Pd2As3P (R-3), (10-11) surface by RPBE => energy of H2's fragments side by side in RPBE 0.33 eV